Formula & System & Method & Remark & Calculated E$_g$(strained) − E$_g$(unstrained) for the dopant-induced lattice strain alone [eV] \\
\hline
GaSb (F-43m) with 6.25% of the Sb atoms replaced by Si (1.1×10²¹ cm⁻³) & neutral dopant superlattice, r2SCAN+rVV10 cell parameters of the undoped host & r²SCAN & not checked against measurements & 0.135 \\